Calculated properties

compound; space group; case; observed; functional; remark; result
ordered Rb0.5K0.5CaSb; P4mm, no. 99; -; -; GGA-PBEsol; -; conduction-band effective mass 0.64 m0
strontium lanthanum indium nitride (SrLa2InN); P2/m, no. 10; Ge_In defect, 1 out of 6; -; vdW-DF3-opt1; -; electronic DOS in a window of about ±0.4 eV centered on the Fermi energy 0.559 states/eV per atom
tetragonal Rb2KInF6; -; Si_In defect, 1 out of 4; -; HSE; doubtful: it includes the strain energy of another functional's geometry; substitution energy E_sub -0.37 eV
intermetallic LaIr2PdAl4; R-3m, no. 166; (10-10) surface plane, 3.7 Å slab; -; r²SCAN+SOC; -; work function Φ 3.77 eV
tantalum niobium chromium nitride (TaNb2CrN2); P4/nmm, no. 129; (100) surface plane, 9.2 Å slab; -; HSE; -; computed E_gap 0.00 eV
Hf3Zr2CN4; C2/m, no. 12; neutral V_Hf defect (site 1 of 2), 30 atoms per supercell, pure elements as reference; -; HSE; doubtful: it includes the strain energy of another functional's geometry; energy of formation 2.46 eV
intermetallic LaCu5; F-43m, no. 216; neutral V_Cu defect (6-fold site), 24-atom supercell; -; r²SCAN; -; electronic DOS in a window of about ±0.4 eV centered on the Fermi energy 0.459 states/eV per atom
MgHgBeS3; P3m1; (11-20) surface, 3.9 Å film; -; GGA-PBEsol; -; ionization energy 5.95 eV
Zr4CuC2N; R-3m, no. 166; neutral V_Cu defect, 32 atoms per supercell, pure elements as reference; -; GGA-PBEsol; -; energy of formation 0.67 eV
intermetallic Ti3IrRh2; P4/mmm, no. 123; -; -; r²SCAN+D3(BJ); -; ΔHf -0.86 eV per atom
Ca4La2As3O2; I4/mmm; neutral H interstitial, 44-atom cell, from the pure elements; -; GGA-PBEsol; -; energy of formation -0.71 eV
Ca2IrPt3Si4; P-4m2; -; -; HISS; -; electronic DOS in a window of about ±0.4 eV centered on the Fermi energy 0.248 states/eV per atom
BaSrPd2Te2; Pc; -; -; MACE-MPA-0 (machine-learned potential); -; "Hill shear modulus 20.14 GPa; polycrystalline Young's modulus (Hill) 52.89 GPa; frequency of the highest optical mode at Γ in the computed cell 150.8 cm^-1; ΔH_mix relative to BaPdTe (I41md) and SrPdTe (I41md) 5.830 meV/atom; Poisson's ratio from the Hill-averaged bulk and shear moduli 0.313; longitudinal wave speed cL in a polycrystal 3.371 km s⁻¹"
intermetallic CoPt2Cu4; Immm, no. 71; (010) surface plane, 9.0 Å slab; -; r²SCAN; -; "mean nearest-neighbor separation 2.518 Å; slab thickness d between the centres of the outermost atoms 7.290 Å; shortest interatomic distance 2.436 Å"
NbPtCu; P-6m2; (11-20) surface, 6.5 Å film; -; GGA-PBEsol; -; work function Φ 4.87 eV
Mg2Au4CuSn; R-3m; (10-10) surface, 5.3 Å film; -; r²SCAN; -; "mean nearest-neighbor separation 2.685 Å; slab thickness d between the centres of the outermost atoms 5.185 Å; shortest interatomic distance 2.567 Å"
Pb4S3Se; Fmm2; neutral Se vacancy, 32-atom cell; -; r²SCAN; -; "average nearest-neighbor outward relaxation at the defect site -0.116 Å; maximum host-atom displacement 0.141 Å"
Sb3AsSe6; P21/m, no. 11; nanosheet, layer number N = 1; -; r²SCAN+D4; -; EA 4.30 eV
α-PbO2; Pbcn, no. 60; Cl_O defect, 1 out of 16; -; MACE-MPA-0 (machine-learned potential); -; substitution energy E_sub 0.72 eV
intermetallic Ag3Cu4; R3, no. 146; -; -; GGA-PBEsol; -; electronic DOS in a window of about ±0.4 eV centered on the Fermi energy 0.289 states/eV per atom
KIrTeSe; C2/m, no. 12; -; -; GGA-PBEsol; doubtful; conduction-band effective mass 0.27 m0
intermetallic Cr2Pd3Pt5; Pm, no. 6; -; -; vdW-DF2; not the ground state; computed E_gap 0.00 eV
W2Ni3IrCo2; Pm; -; -; HSE; doubtful: the cells may be in different spin or electronic states, so their differences needn't come from the stated change; average volume per atom 11.9 Å^3/atom
mercury oxide (HgO); C2/c, no. 15; -; HgO (montroydite, Pnma): band gap = 1.9 eV; PBEsol+D3; -; computed E_gap 1.04 eV